First-principles data

Task: estimate the r2SCAN+rVV10 result for TaVPt4Ni2 (space group #21).
Answer: net magnetic moment 0.10 μB/atom

Q: What does LDA give for a FeCo3Pd2(11-20) slab (space group #156) (7.8 Å thick film)?
A: The net magnetic moment is 1.46 μB/atom.

Task: estimate the rVV10 result for a free-standing 2D crystal of AcSbOSe2 (space group #129) (1 monolayer).
Answer: ionization energy 5.27 eV

Task: estimate the PET-OMat-S (machine-learned potential) result for an InAl2NAs2(11-20) slab (space group #156) (3.9 Å thick film).
Answer: surface energy 0.46 J/m2

Q: What does LDA give for GeSi4 (space group #119)?
A: The theoretical widest gap near the Fermi level is 0.497 eV and the theoretical gap between filled and empty levels is 0.497 eV.
Experiment gives Si0.8Ge0.2 (alloy, amorphous) an optical gap of 1.62 eV (film, hydrogenated (a-Si1-xGex:H), glow discharge).

Q: What does r2SCAN give for the (100) surface of CaAuIn (space group Pnma) (10.9 Å film)?
A: The density of states within about 0.2 eV of the Fermi level is 0.498 states/eV per atom.

Task: estimate the MACE-MPA-0 (machine-learned potential) result for PtGaSi (space group P4/nmm).
Answer: lowest optical phonon at the zone centre (negative if imaginary) 73.89 cm⁻¹

Q: What does r2SCAN+D4 give for As substituting for P in POF (space group P21) (1 in 12)?
A: The theoretical widest gap near the Fermi level is 4.170 eV and the theoretical gap between filled and empty levels is 4.170 eV.